formula  symmetry  theory  result
NiGaSiH  I4/mmm  r²SCAN  volume 11.4 Å³/atom
LiAlSiI3Br5  P213  r²SCAN  volume 37.3 Å³/atom
NbZn  Pm-3m  r²SCAN  volume 15.9 Å³/atom
RbYMnTe3  Cmcm  r2SCAN+rVV10  density 4.94 g/cm³; energy above competing phases -17 meV/atom; cohesive energy 4.00 eV/atom